* FrGaSSe (space group P-1, #2): DFT (PBEsol) orientationally averaged effective hole mass (harmonic average) 1.325 m_e, G_VRH 7.04 GPa, E_VRH 18.31 GPa, isotropic Poisson ratio (VRH) 0.300, longitudinal sound speed in the polycrystalline material 2.190 km s⁻¹
* In5NP3As(11-20) (space group R3m, #160), d_slab = 4.1 Å: TM (remark: doubtful: it includes the strain energy of another functional's geometry) surface energy per unit area 0.5 J/m2
* InAlTe3(001) (space group P2_1/c, #14), d_slab = 11.1 Å: DFT-LDA E_vac − E_VBM 5.4 eV
* CsZnI3(001) (space group C2/m, #12), d_slab = 12.3 Å: HSE06 hybrid DFT E_vac − E_VBM 6.5 eV